Simulation summary

Compound  System  Functional  Remark  Result
a-In-Ga-O (cation ratio In:Ga = 2:1)  O atom (bonded to 4 In; 3.16 Å from the defect) at interstitial H (charge -1; as H on metal; nearest metals In at 1.8 Å, In at 2.0 Å, In at 2.1 Å, Ga at 3.2 Å and In at 3.5 Å)  LAK on r2SCAN geometries  such values missed their lab check; a learned potential made the glass; usually not the lowest form at this charge  ¹⁷O quadrupole coupling constant (C_Q) 2.38 MHz
amorphous oxide with a metal composition of In:Ga:Zn = 10:1:1  O atom (bonded to 4 In; 2.83 Å from the defect) at an O vacancy holding one H (charge -1; as H on metal; the missing O was bonded to 3 In and 1 Ga; nearest metals In at 1.8 Å, Ga at 1.9 Å, In at 2.4 Å, In at 2.8 Å and In at 3.4 Å)  HSE06 on r2SCAN geometries  such values missed their lab check; a learned potential made the glass; it may ionize in a larger cell; metals trap two of the electrons, and in HSE06 such forms are almost never as stable as charge +1  ¹⁷O quadrupole coupling constant (C_Q) 2.65 MHz
amorphous In-Ga oxide (In:Ga = 1:5)  O atom (bonded to 3 Ga at 1.84 to 1.98 Å), defect-free, quenched sample 7  r2SCAN with semicore states  such values missed their lab check; a learned potential made the glass  ¹⁷O quadrupole coupling constant (C_Q) 5.02 MHz
amorphous oxide with a metal composition of In:Ga:Zn = 2:1:2  O atom (bonded to 3 In and 1 Ga at 2.04 to 2.29 Å), non-defective cell, melt-quench realization 7  LAK on r2SCAN geometries  such values missed their lab check; a learned potential made the glass  ¹⁷O quadrupole coupling constant (C_Q) -2.75 MHz
amorphous In-Ga oxide (In:Ga = 1:1)  O atom (bonded to 2 In and 1 Ga; 2.78 Å from the defect) at an O vacancy (charge 0; the missing O was bonded to 3 In and 1 Ga; nearest metals Ga at 1.6 Å, In at 2.1 Å, In at 2.3 Å, In at 2.6 Å and In at 3.2 Å)  HSE06 on r2SCAN geometries  such values missed their lab check; a learned potential made the glass  ¹⁷O quadrupole coupling constant (C_Q) 5.72 MHz
amorphous oxide with a metal composition of In:Ga:Zn = 1:4:1  O atom (bonded to 2 Ga and 1 Zn at 1.82 to 2.00 Å) (the lower in coupling of 2 such), non-defective cell, melt-quench realization 4  r2SCAN with semicore states  such values missed their lab check; a learned potential made the glass  ¹⁷O quadrupole coupling constant (C_Q) 4.71 MHz
amorphous InGaZnO4 (cooled at 3 K/ps)  O atom (bonded to 1 In, 2 Ga and 1 Zn at 1.92 to 2.28 Å), defect-free, quenched sample 6  LAK on r2SCAN geometries  such values missed their lab check; a learned potential made the glass  ¹⁷O quadrupole coupling constant (C_Q) 2.63 MHz
amorphous oxide with a metal composition of In:Ga:Zn = 5:1:6  O atom (bonded to 4 In at 2.13 to 2.38 Å), non-defective cell, melt-quench realization 6  r2SCAN with semicore states  such values missed their lab check; a learned potential made the glass  ¹⁷O quadrupole coupling constant (C_Q) -2.36 MHz
amorphous oxide with a metal composition of In:Ga:Zn = 3:2:1  O atom (bonded to 4 In; 2.77 Å from the defect) at interstitial H (charge -1; as a hydroxyl; nearest metals In at 2.6 Å, Ga at 2.6 Å, In at 2.6 Å, In at 2.6 Å and Ga at 2.9 Å)  r²SCAN  such values missed their lab check; a learned potential made the glass; it may ionize in a larger cell; metals trap two of the electrons, and in HSE06 such forms are almost never as stable as charge +1  ¹⁷O quadrupole coupling constant (C_Q) 1.34 MHz; EFG asymmetry parameter η 0.36
amorphous In-Ga-Zn oxide (In:Ga:Zn = 1:1:4)  O atom (bonded to 2 In and 2 Zn; 3.70 Å from the defect) at interstitial H (charge +1; as a hydroxyl; nearest metals Zn at 2.4 Å, Zn at 2.5 Å, Zn at 2.5 Å, Zn at 2.7 Å and In at 3.2 Å)  r²SCAN  such values missed their lab check; a learned potential made the glass  ¹⁷O quadrupole coupling constant (C_Q) -2.75 MHz; EFG asymmetry parameter η 0.78
a-In2O3  O atom (of a hydroxyl; neighbours In at 2.19 Å (which has 6 O), In at 2.27 Å (6 O), In at 2.29 Å (5 O); H at 0.973 Å; 0.97 Å from the defect) at interstitial H (charge -1; as a hydroxyl; nearest metals In at 2.6 Å, In at 2.7 Å, In at 2.7 Å, In at 2.9 Å and In at 3.5 Å)  r²SCAN  such values missed their lab check; a learned potential made the glass; it may ionize in a larger cell; metals trap two of the electrons, and in HSE06 such forms are almost never as stable as charge +1; includes a lasting rearrangement of the glass  ¹⁷O quadrupole coupling constant (C_Q) -5.70 MHz; EFG asymmetry parameter η 0.19
amorphous In-Ga-Zn oxide (In:Ga:Zn = 2:1:3)  O atom (bonded to 2 In, 1 Ga and 1 Zn; to 1 In, 1 Ga and 1 Zn without the defect; 2.76 Å from the defect) at an O vacancy (charge +2; the missing O was bonded to 3 In and 1 Zn; nearest metals In at 2.3 Å, In at 2.3 Å, In at 2.4 Å, Zn at 2.8 Å and Zn at 3.3 Å)  HSE06 on r2SCAN geometries  such values missed their lab check; a learned potential made the glass  ¹⁷O quadrupole coupling constant (C_Q) 4.06 MHz